{"formula": "the aqueous equilibrium [In(H2O)6]³⁺ + CN⁻ ⇌ [In(CN)(H2O)5]²⁺ + H2O", "case": "ligand, in any protonation state: cyanide", "xc": "DLPNO-CCSD(T)/CBS//B3LYP-D4 plus ωB97M-V/SMD solvation with no outer waters", "remark": "the same calculation in ωB97M-V/SMD missed its lab check; the method's mean absolute error on like measurements is 9.5 log units", "base-10 logarithm of the binding constant K at 25 °C": 17.1}
{"formula": "Si2N2O", "sg": "Cmc21", "case": "B on Si's site next to a vacancy of O, in its lowest form at each charge", "xc": "DFT-HSE06", "remark": "not checked against measurements", "lowest diagonal component of the elastic dipole tensor in its principal axes, for charge state +1 and a Fermi level at the valence band edge (positive if it swells the crystal) [eV]": -6.3, "intermediate principal value of the elastic dipole tensor (positive = expansive) for charge state +1, Fermi level at the VBM [eV]": -3.2, "highest principal component of the elastic dipole tensor, P_max (charge state +1, Fermi level at the valence band maximum, positive for expansion of the host) [eV]": -0.3}
{"formula": "a Si dangling bond (backed by two N and one O) with Sb in place of the Si near the interface of Si2N2O on Si(001)", "case": "3.4 Å into the amorphous Si2N2O from interface 2", "xc": "DFT-HSE06", "remark": "one site in one model; shallow levels aren't counted", "defect charge stable across the Si bandgap [e]": 0.00}
{"formula": "hydroxylated m-HfO₂(001) at a bridging OH coverage of 7.6 nm⁻²", "case": "Mg atom (in C5H5Mg; bonded to 5 C, and to 3 O of the surface) of the adsorbed product of the step O-H* + MgCp2 → O-Mg(C5H5)* + CpH, coverage 0.95 per nm²", "xc": "PBEsol ΔSCF on r2SCAN+rVV10 geometries", "remark": "not checked against measurements; the product may have lower forms", "ΔE_B(Mg 2p3/2) relative to Mg bonded to 10 C in gas-phase Cp2Mg [eV]": -1.72}
{"formula": "clean Mo(110)", "case": "band of the Si-C stretch of CH3 bonded to Si (one mode per cell) at the reacting site before the step F* + SiMe3* → SiMe3F (earlier: SiMe3F dissociates at its bond to F), 1.1 nm² cell", "xc": "DFT-PBEsol", "⟨d⟩ of the stretching bonds [Å]": 1.897}
{"formula": "the reaction Zr(cyclo[CCHCHCHCH])(CH3)2(Cp)* → Zr(CH3)2(Cp)* + cyclo[CCHCHCHCH]* on Si-terminated ZrSi2(021) (axes c < a < b)", "xc": "r2SCAN+rVV10//rev-vdW-DF2", "remark": "this method puts whole depositions too far uphill", "reaction energy E_rxn, non-interacting separate adsorbates [eV]": -0.04}
{"formula": "gaseous Sb(SH)3", "case": "name: tris(sulfanyl)antimony", "xc": "G0W0@ωB97X-D3(BJ)//ωB97X-D3(BJ)", "remark": "not checked against measurements", "E_B of occupied level 8 (numbered from the HOMO, degenerate levels grouped) [eV]": 17.4, "E_B of occupied level 9 (numbered from the HOMO, degenerate levels grouped) [eV]": 22.3, "E_B of occupied level 10 (numbered from the HOMO, degenerate levels grouped) [eV]": 23.5}
{"formula": "gaseous SiH4", "case": "name: silane", "xc": "binary-encounter-Bethe (BEB) theory on G0W0 levels//ωB97X-D3(BJ)", "remark": "not checked against measurements", "total electron-impact ionization cross section at 15 eV [Å²]": 0.628, "total electron-impact ionization cross section at 20 eV [Å²]": 2.03, "total electron-impact ionization cross section at 30 eV [Å²]": 3.88, "total electron-impact ionization cross section at 50 eV [Å²]": 4.98, "total electron-impact ionization cross section at 70 eV [Å²]": 5.01, "total electron-impact ionization cross section at 100 eV [Å²]": 4.64}
{"formula": "ruthenium(0001) carrying a quarter monolayer of oxygen in hcp hollows, (2×2)", "case": "band of the scissor of CH2 bonded to C and Zn (one mode per cell) at the reacting site after the step ZnEt2 → ZnEt* + Et*, 1.0 nm² cell", "xc": "r2SCAN+rVV10", "remark": "not checked against measurements; the product may have lower forms", "IR intensity per cell with the field normal to the surface [km/mol]": 0.6}
{"formula": "the reaction SiF(CH3)2* → SiFCH3* + CH3* on Pt(111)", "xc": "harmonic transition-state theory on RPBE//rev-vdW-DF2", "log10(k_f/s⁻¹) at 200 °C": 5.9, "log10(k_f/s⁻¹) at 300 °C": 7.0, "log10(k_f/s⁻¹) at 400 °C": 7.8, "log10 of the backward rate constant in site⁻¹ s⁻¹ at 300 °C and unit coverages": 2.7}
{"formula": "bare α-quartz SiO₂(0001), closed by siloxane bridges", "case": "one impact of a neutral 50 eV Ar atom, incident along the normal, aimed at a point 0.1 Å from the highest Si atom, on a line that passes 1.57 Å from O at the top and 1.51 Å from O 0.1 Å below the top, slab at 0 K, depths below the host's highest atom, negative above it", "xc": "r2SCAN molecular dynamics", "remark": "one trajectory, not a mean", "distance between the projectile and the closest atom at time 0.8 fs [Å]": 3.49, "distance between the projectile and the closest atom at time 5 fs [Å]": 2.93, "distance between the projectile and the closest atom at time 9.2 fs [Å]": 2.41, "distance between the projectile and the closest atom at time 13.6 fs [Å]": 1.82, "distance between the projectile and the closest atom at time 18.9 fs [Å]": 1.35, "distance between the projectile and the closest atom at time 20.1 fs [Å]": 1.38}
{"formula": "diamond-cubic Ge", "sg": "Fd-3m", "case": "vacancy of Ge next to interstitial O, net spin 1 μB at charge -1 and 0 μB at charge -2", "xc": "DD-r2SCAN", "transition level ε(-1/-2) measured from the VBM [eV]": 0.56, "transition level ε(-1/-2) measured down from the CBM [eV]": 0.15}